Calculated properties

When the nitrogen-vacancy (NV) center (N$_{\mathrm{C}}$–V$_{\mathrm{C}}$) in diamond (C) (charge -1, spin 1, about C3v symmetry, nucleus: C with 3 C at 1.49 to 1.50 Å, with the most spin, mean of 3 alike) is calculated with PBEsol on HSE06 geometries, the carbon-13 contact hyperfine coupling is 115 MHz, the ¹³C anisotropic hyperfine parameter b (A∥ = a + 2b) is 25.4 MHz and the integrated spin magnetization in the atom's Voronoi volume is 0.485 electrons. When a defect pair of a Si monovacancy and H at an interstitial site (V$_{\mathrm{Si}}$–H$_{\mathrm{i}}$) in 4H-SiC (P6$_3$mc, No. 186) (4H polytype, charge 0, spin 3/2, on the hexagonal site of Si, about C3v symmetry, nucleus: C with 4 Si at 1.88 to 1.89 Å, 2.91 Å from the atom with the most spin, mean of 6 alike) is calculated with r2SCAN on HSE06 geometries (remark: a state with opposed spins is lower; not HSE06's ground state; in a test radical the isotropic part was over 25% off the all-electron value), the carbon-13 contact hyperfine coupling is 7.22 MHz and the ¹³C anisotropic hyperfine parameter b (A∥ = a + 2b) is 1.78 MHz.